First-principles data

Ag3BrI2 (Imm2, #44), (010) facet, 13.5-Å-thick slab / HSE / E_vac − E_VBM 6.67 eV